Ir(111), with a quarter layer of O in fcc hollows (2×2), Br atom (bonded to 3 Ir of the surface; Br-surface Ir 2.54 to 2.80 Å) of reacted SiBr4 (split into Br2Si (on Ir and O) and 2 × Br (on Ir)), coverage 0.98 per nm² by RPBE ΔSCF on r2SCAN+rVV10 geometries (remark: not checked against measurements; other products may be lower) -> Br 3d5/2 binding energy shift relative to Br bonded to Si in gas-phase SiBr4 (work function of the adsorbate-free surface added) -2.35 eV
Ru(0001), with a quarter layer of O in hcp hollows (2×2), Br atom (in Br3Ti; bonded to Ti, and to 3 Ru of the surface) of reacted TiBr4 (split into Br3Ti (on O and Ru) and Br (on Ru)), coverage 0.99 per nm² by PBEsol ΔSCF on r2SCAN+rVV10 geometries (remark: not checked against measurements; other products may be lower) -> Br 3d5/2 binding energy shift relative to Br bonded to Ti in gas-phase TiBr4 (work function of the adsorbate-free surface added) -1.24 eV